DD-PBE0 on HSE06 geometries run on alpha-quartz SiO2 [P3221], As on Si's site next to B on Si's site, charge +1, spin 1/2, about C1 symmetry, nucleus: O with 1 B at 1.45 Å and 1 Si at 1.65 Å, 2.2 Å from the atom with the most spin (remark: HSE06, which gave the structure, may spread the hole too far) finished: ¹⁷O isotropic hyperfine coupling constant = -39.7 MHz, ¹⁷O anisotropic hfi parameter (A∥ − a)/2 = -60.7 MHz, nuclear quadrupole coupling constant of ¹⁷O = 8.24 MHz, spin-up minus spin-down electron count in the atom's Voronoi cell = 0.354 electrons
DD-PBE0 on HSE06 geometries run on monoclinic HfO2 [No. 14], complex of In replacing Hf and a vacant O site (In_Hf–Vac_O), charge 0, spin 1/2, on the O site with 3 Hf at a mean 2.08 Å, about C1 symmetry, nucleus: O with 2 Hf at 1.99 to 2.03 Å and 1 In at 2.21 Å, 2.21 Å from the atom with the most spin (remark: this charge is never the stable one) finished: ¹⁷O isotropic hyperfine coupling constant = -38.1 MHz, ¹⁷O anisotropic hfi parameter (A∥ − a)/2 = -12.4 MHz, nuclear quadrupole coupling constant of ¹⁷O = -2.00 MHz, spin-up minus spin-down electron count in the atom's Voronoi cell = 0.083 electrons